Computed values

orthorhombic TlYI4 in No. 60 / DFT (r2SCAN) / magnetic moment per atom 0.0 μB per atom
triclinic Mg2Zr5O12 in No. 1 / DFT (PBE) / cell volume per atom 12 Å3/atom
orthorhombic HfVP in No. 62 / DFT (r2SCAN) / bulk modulus 195 GPa
CsLiMoO4 in F-43m / DFT (r2SCAN) / bulk modulus 37 GPa